Calculated properties

monoclinic Pr<sub>3</sub>SbTe<sub>2</sub> (C2/m, #12)
functional: r2SCAN+rVV10, from the optical spectrum
free-carrier plasma frequency ω<sub>p</sub>: 4.27 eV

monoclinic AgAlTeS (Cc, #9)
functional: HSEsol
magnetization M: 0.00 Bohr magnetons per atom

orthorhombic MgHg<sub>2</sub>Se<sub>2</sub>S (Cmc2<sub>1</sub>, #36)
functional: r2SCAN's bands fitted to HSE06's (with spin-orbit coupling)
HSE06 band gap of the underlying bands, including spin–orbit coupling: 1.21 eV

Li5NbO5 (P-1)
functional: DFT (r2SCAN)
E<sub>form</sub>: -2.43 eV atom⁻¹